r²SCAN+U gives CaMo2O4 in No. 227 a density ρ of 5.15 g/cm3 and a decomposition energy ΔE_d (compound minus competing phases) of 34 meV/atom.
DFT-r2SCAN gives La3GaO6 in No. 36 a formation energy from the elements of -3.34 eV/atom.
the RPA on formation and cohesion (on r²SCAN's orbitals) gives SnGeO4 in No. 65 (remark: from white Sn) a RPA energy of formation ΔE_f of -1.86 eV/atom.
DFT-r2SCAN gives Sc2Sb in No. 129 a formation energy from the elements of -0.90 eV/atom.